Simulation summary

Calculations on Ge2CO2 (I-4m2) (-2.4% biaxial strain in the (001) plane, other dimensions held) with PBE+D3(BJ) yield an energy relative to the unstrained cell of 15.60 meV/atom and a mean in-plane stress, positive in tension of -8.658 GPa.
With r2SCAN, we obtain for C3 Ge2 Si5 (I$\bar{4}$m2) ((001) plane strained biaxially by -3%) (remark: doubtful) an energy relative to the unstrained cell of 15.70 meV/atom.
With PET-OMat-S (machine-learned potential), we obtain for Fe2 Mo1 (P6$_{3}$/mmc) (+3% equibiaxial strain in (10$\bar{1}$0), other strain components zero) an energy relative to the unstrained cell of 28.92 meV/atom and a mean in-plane stress, positive in tension of 12.88 GPa.
Calculations on GeSi2O6 (C2) (+3.6% biaxial strain in the (010) plane, other dimensions held) with rigid-ion Morse (force field) yield an energy relative to the unstrained cell of 9.661 meV/atom and a mean in-plane stress, positive in tension of 3.183 GPa.
With SevenNet-l3i5 (machine-learned potential), we obtain for CoCuGaSb (Pmc21) (-1% biaxial strain in the (001) plane) an energy relative to the unstrained cell of 0.339 meV/atom and a mean in-plane stress, positive in tension of -0.378 GPa.
With PET-OMAD-S (machine-learned potential), we obtain for Ge1 Si5 W3 (Cm) ((001) plane strained biaxially by +2.4%) an energy relative to the unstrained cell of 21.30 meV/atom and a mean in-plane stress, positive in tension of 10.11 GPa.
With MACE-MPA-0 (machine-learned potential), we obtain for Cu1 Zr1 (Pm$\bar{3}$m) (+1.6% uniaxial strain parallel to [110]) an energy relative to the unstrained cell of 1.130 meV/atom and a uniaxial stress, positive in tension of 1.303 GPa.
With EAM (force field), we obtain for Ag1 Cu5 Ni1 Pt1 (Pmm2) (+0.75% uniaxial strain parallel to [001]) an energy relative to the unstrained cell of 0.128 meV/atom and a uniaxial stress, positive in tension of 0.432 GPa.
Calculations on a sheet of ordered W$_{0.75}$Mo$_{0.25}$S$_{2}$ (-1% in-plane uniaxial strain perpendicular to the shortest lattice vector) with Stillinger-Weber (force field) yield an energy relative to the unstrained cell of 1.037 meV/atom and a uniaxial stress, positive in tension of -1.177 N/m.
With CHGNet 0.3.0 (machine-learned potential), we obtain for a sheet of Pd1 S6 Ta2 (biaxial strain ε$_{∥}$ = +0.8%) an energy relative to the unstrained cell of 0.878 meV/atom and a mean in-plane stress, positive in tension of 0.486 N/m.
Calculations on zinc-blende ZnSe (+2% equibiaxial strain in (001), other strain components zero) with PET-OMat-S+D3(BJ) (machine-learned potential) yield an energy relative to the unstrained cell of 7.397 meV/atom and a mean in-plane stress, positive in tension of 2.484 GPa.
Calculations on face-centered cubic Au (-1.6% uniaxial strain parallel to [001]) with EAM (force field) yield an energy relative to the unstrained cell of 0.501 meV/atom and a uniaxial stress, positive in tension of -0.512 GPa.
Calculations on ordered TaAs$_{0.5}$P$_{0.5}$ (Imm2) (under uniaxial strain of +2.25% in the [100] direction, other dimensions fixed) with PET-MAD-S 1.6 (machine-learned potential) yield an energy relative to the unstrained cell of 7.942 meV/atom and a uniaxial stress, positive in tension of 6.731 GPa.
With LDA, we obtain for a sheet of WSeTe (+2.4% biaxial strain in its plane) an energy relative to the unstrained cell of 14.55 meV/atom and a mean in-plane stress, positive in tension of 2.994 N/m.
With PET-MAD-S 1.6 (machine-learned potential), we obtain for O6 Sn1 Sr2 Ti1 (I4/m) ((100) plane strained biaxially by -1.5%) an energy relative to the unstrained cell of 6.318 meV/atom and a mean in-plane stress, positive in tension of -5.486 GPa.
Calculations on C2 N2 Ti3 V1 (R3m) ((0001) plane strained biaxially by -3%) with GFN1-xTB (tight binding) yield an energy relative to the unstrained cell of 25.69 meV/atom and a mean in-plane stress, positive in tension of -16.02 GPa.
Calculations on ordered Sn$_{0.125}$Si$_{0.875}$ (R3m) ((0001) plane strained biaxially by -2%) with PET-OMAD-S (machine-learned potential) yield an energy relative to the unstrained cell of 8.983 meV/atom and a mean in-plane stress, positive in tension of -3.392 GPa.
Calculations on TiSi2C3 (P3m1) (-4.5% biaxial strain in the (0001) plane, other dimensions held) with PET-OMat-S (machine-learned potential) yield an energy relative to the unstrained cell of 74.66 meV/atom and a mean in-plane stress, positive in tension of -25.66 GPa.
With SevenNet-0 (machine-learned potential), we obtain for Cd3Zn2Se5 (R3m) (+1% biaxial strain in the (11-20) plane) an energy relative to the unstrained cell of 1.298 meV/atom and a mean in-plane stress, positive in tension of 0.755 GPa.
With PET-OMAD-S (machine-learned potential), we obtain for alpha-Ga$_{2}$O$_{3}$ (R$\bar{3}$c) (under uniaxial strain of +2% in the [0001] direction, other dimensions fixed) an energy relative to the unstrained cell of 3.935 meV/atom and a uniaxial stress, positive in tension of 6.379 GPa.
With PW91, we obtain for Cu9 Ni1 Pt2 (P4/mmm) ((110) plane strained biaxially by -3%) an energy relative to the unstrained cell of 18.29 meV/atom and a mean in-plane stress, positive in tension of -7.887 GPa.
Calculations on cubic BP ((111) plane strained biaxially by -1.5%) with r2SCAN yield an energy relative to the unstrained cell of 8.380 meV/atom and a mean in-plane stress, positive in tension of -7.415 GPa.
Calculations on Cd2Zn2Se3Te (Cm) (-3% biaxial strain in the (001) plane) with PBEsol yield an energy relative to the unstrained cell of 11.28 meV/atom and a mean in-plane stress, positive in tension of -2.267 GPa.
Calculations on a sheet of BiSbSeTe2 (+4.5% uniaxial strain in its plane, at right angles to a shortest lattice vector, other dimensions held) with PET-OMat-S (machine-learned potential) yield an energy relative to the unstrained cell of 10.40 meV/atom and a uniaxial stress, positive in tension of 2.271 N/m.